DFT results

| formula | symmetry | method | average DOS within approximately ±0.4 eV of the Fermi level [states/eV per atom] | spin polarization near E_F [%] | maximum atom-resolved spin moment [μB] |
|---|---|---|---|---|---|
| Ba2MnNiAs2N | P1, No. 1 | DFT (PBEsol) | 0.491 | 8.44 | 1.353 |